Computed values

CaGeN2 in P212121 by r²SCAN+U -> k²_max (thickness-shear mode) 19.2 %, largest thin-film transverse piezoelectric coefficient e31,f 2.45 C/m², maximum piezoelectric energy-harvesting FOM (e31,f)²/(ε_0ε_r) 38.5 GPa, figure of merit for sensing in a substrate-clamped film 15.7 GV/m
Cs3Na3Be3(BO3)4 in R3m by DFT (PBEsol) -> k²_max (thickness-shear mode) 3.2 %, largest thin-film transverse piezoelectric coefficient e31,f 0.31 C/m², maximum piezoelectric energy-harvesting FOM (e31,f)²/(ε_0ε_r) 1.5 GPa